Calculated properties

Calculations on SbFeNi₂O₆ (R3) with DFT (LDA) yield a magnetic moment per atom of 0.5 μ_B/atom.
With MACE-MPA-0 (machine-learned potential), we obtain for cubic RuSrO₃ a formation energy per atom of -1.9 eV/atom.
Calculations on Os₄Al₁₃ (C2/m) (-1.5% uniaxial strain along [100]) with DFT-PBE yield an a-axis length of 17.45 angstrom, a b of 4.259 angstrom, a length of lattice vector c of 7.824 angstrom, a ρ of 7.038 g/cc, a ⟨d_NN⟩ of 2.552 angstrom and a min. Al–1NN distance of 2.452 angstrom.
With PET-MAD-S 1.6 (machine-learned potential), we obtain for SnPbRb₂I₆ (P4/mmm) a lowest zone-centre optic mode frequency (negative when imaginary) of -29.73 1/cm.
With DFT-PBE, we obtain for Na2HgO2 (I4/mmm) (+2.4% shear strain between [100] and [001]) a lowest zone-centre optic mode frequency (negative when imaginary) of 108.0 1/cm.
With PET-MAD-S 1.6 (machine-learned potential), we obtain for LiLaI4 (Pmc21) (remark: without LO-TO splitting) a top zone-centre optical mode of 256 1/cm.
With DFT-PBE, we obtain for PdNiSi2 (P21/m) (+1.5% biaxial strain in the (001) plane) a D(E) averaged from about 0.2 eV below to about 0.2 eV above E_F of 0.309 states/eV per atom, an E_strained − E_unstrained of 4.259 meV per atom and a mean in-plane stress σ_∥ (positive = tensile) of 3.329 GPa.
With PET-OMAD-S (machine-learned potential), we obtain for ZnHg₆SeTe₆ (R3m) (+1% uniaxial strain along [0001]) an E_strained − E_unstrained of 0.618 meV per atom and a uniaxial stress (+ tensile, − compressive) of 0.577 GPa.